DFT results

formula, case, method, remark, assigned motion's contribution to the vibrational band [%]
OH-terminated α-cristobalite SiO₂(101) with 4.9 single Si-OH groups per nm², "band of the symmetric Si-C stretch of CH3 bonded to Si (mixed with the symmetric Si-O stretch of O bonded to two Si; one mode per cell) at the reacting site before the step O-SiMe3* + BCl3 → O-BCl2* + SiMe3Cl (earlier: SiMe3(NMe2) binds at O-H and loses NMe2 as HNMe2), simulation cell of 1.6 nm²", r2SCAN+rVV10, "less sure, as it couples to atoms that were held", 72
Mo(110) with no preadsorbed species, "band of the skeletal bend at B bonded to two F and Mo (the higher in wavenumber of 2 such; one mode per cell) at the reacting site before the step F* + BF2* → BF3 (earlier: BF3 dissociates at its bond to F), simulation cell of 1.1 nm²", r2SCAN+rVV10, -, 48
Rh(111) with no preadsorbed species, "band of the skeletal bend at CH bonded to two C and Ru (mixed with the skeletal bend at Ru bonded to five C and three Rh; bend of CH bonded to two C and Ru; the higher in wavenumber of 2 such; 2 modes per cell) at the reacting site after the step RuCp2 → Ru(C5H5)* + C5H5*, simulation cell of 1.0 nm²", r2SCAN+rVV10, the product may have lower forms, 52
β-Si3N4(0001) with 6.0 NH2 and 6.0 NH per nm², "band of the rock of NH2 bonded to Si (2 modes per cell) at the reacting site before the step N-HfCl(NH2)2* + NH3 → N-Hf(NH2)3* + HCl (earlier: HfCl4 binds at N-H and loses Cl as HCl, then NH3 replaces the grafted group's Cl with NH2, releasing HCl (twice)), 1.5 nm² cell", r2SCAN+rVV10, -, 77
Ru(0001) with no preadsorbed species, "band of the skeletal bend at Ti bonded to three N and three Ru (one mode per cell) at the reacting site after the step Ti(NMe2)4 → Ti(NMe2)3* + NMe2*, simulation cell of 1.0 nm²", r2SCAN+rVV10, the product may have lower forms, 22
Ir(111) with no preadsorbed species, "band of the rock of CH3 bonded to C (mixed with the twist of CH2 bonded to C and Ir; the 3rd highest in wavenumber of 3 such; one mode per cell) at the reacting site after the step ZnEt* → Zn* + Et* (earlier: ZnEt2 dissociates at its bond to Et), simulation cell of 1.0 nm²", r2SCAN+rVV10, noisy force constants; the product may have lower forms, 49
bare Si₀.₇₅Ge₀.₂₅(001)-2×1, "band of the symmetric Si-Cl stretch of Cl bonded to Si (mixed with the Si-Si stretch of SiH bonded to two Cl and Si; one mode per cell) at the reacting site after the step SiH2Cl2(g) → SiHCl2* + H* (at the two atoms of one dimer (bare Si and bare Si)), simulation cell of 2.4 nm²", r2SCAN+rVV10, the product may have lower forms, 60
hydroxyl-terminated monoclinic HfO₂(1̄11) with 2.3 terminal and 2.3 bridged OH per nm², "band of the skeletal bend at C bonded to C and three F (mixed with the antisymmetric C-F stretch of CF bonded to C and two F; skeletal bend at C bonded to C and two O; the 2nd highest in wavenumber of 4 such; one mode per cell) at the reacting site after the step OH* + CF3COOH → O2CCF3* + H2O, simulation cell of 1.3 nm²", r2SCAN+rVV10, the product may have lower forms, 41
hydroxyl-terminated α-Al₂O₃(0001) (15.3 μ-OH/nm²), "band of the rock of CH2 bonded to C and Si (mixed with the Si-C stretch of CH2 bonded to C and Si; the lower in wavenumber of 2 such; one mode per cell) at the reacting site after the step O-H* + Si(nPr)Cl3 → O-Si(nPr)Cl2* + HCl, simulation cell of 1.4 nm²", r2SCAN+rVV10, the product may have lower forms, 32
bare Al(111), "band of the skeletal bend at C bonded to Mo and O (mixed with the skeletal bend at Mo bonded to three Al and five C; the highest in wavenumber of 4 such; 3 modes per cell) at the reacting site after the step Mo(CO)6 → Mo(CO)5* + CO*, 1.1 nm² cell", r2SCAN+rVV10, the product may have lower forms, 54
Si(100)-(2×1):H with one H bonded to each Si of every dimer, "band of the bend of CH bonded to two C and Ru (mixed with the C-C stretch of CH bonded to two C and Ru; the 3rd highest in wavenumber of 5 such; 3 modes per cell) at the reacting site after the step Si-H* + Ru(EtCp)(dmpd) → Si-Ru(EtCp)* + Hdmpd (dmpd = 2,4-dimethylpentadienyl), simulation cell of 1.2 nm²", r2SCAN+rVV10, the product may have lower forms, 58
"hydroxylated hexagonal La2O3(0001), with 10.0 OH per nm²", "band of the bend of OH bonded to two La (mixed with the bend of OH bonded to three La; one mode per cell) at the reacting site after the step O-H* + MoO2Cl2 → O-MoO2Cl* + HCl, 1.2 nm² cell", r2SCAN+rVV10, "one of several forms of this termination; the product may have lower forms; less sure, as it couples to atoms that were held", 58
bare (010) surface of β-Ga₂O₃, "band of the rock of CH3 bonded to Si (the highest in wavenumber of 3 such; 3 modes per cell) at the reacting site after the step SiMe3(NMe2) → SiMe3* + NMe2*, simulation cell of 1.4 nm²", r2SCAN+rVV10, the product may have lower forms, 70
bare Si₀.₅Ge₀.₅(001)-2×1, "band of the Si-Si stretch of SiH bonded to two Cl and Si (mixed with the motion of the slab's own bonds; symmetric Si-Cl stretch of Cl bonded to Si; one mode per cell) at the reacting site after the step SiH2Cl2(g) → SiHCl2* + H* (at the two atoms of one dimer (bare Si and bare Si)), simulation cell of 2.5 nm²", r2SCAN+rVV10, the product may have lower forms, 32
amorphous InGaZnO4 with 6.9 OH per nm², "band of the rock of SiH2 bonded to N and O (one mode per cell) at the reacting site before the step O-SiH2(NEt2)* + H2O → O-SiH2(OH)* + HNEt2 (earlier: SiH2(NEt2)2 binds at O-H and loses NEt2 as HNEt2), 1.2 nm² cell", r2SCAN+rVV10, "one small patch, and a learned potential made the glass", 56
hydroxylated m-ZrO₂(001) surface at a bridging OH coverage of 7.5 nm⁻², "band of the Zr-O stretch of O bonded to Mo and Zr (one mode per cell) at the reacting site after the step O-H* + MoO2Cl2 → O-MoO2Cl* + HCl, simulation cell of 1.1 nm²", r2SCAN+rVV10, "the product may have lower forms; less sure, as it couples to atoms that were held", 32